DFT results

With rVV10, we obtain for a Vac_Se (q = 0) center (site 3 of 3) in ordered Sn0.5Ge0.5S0.5Se1.5 (#12) (24-atom cell, chemical potentials of the pure elements) (remark: doubtful: it relaxed to a cell whose proportions differ from the given one's by over 8%) an E_form of 0.2 eV.
Calculations on a thin film exposing the (10-10) face of tungsten titanium oxide WTi2O6 (with a thickness of about 13 Å, orientation given in the ordered crystal's own axes) with MS0 yield a net spin moment of 0.1 μ_B/atom.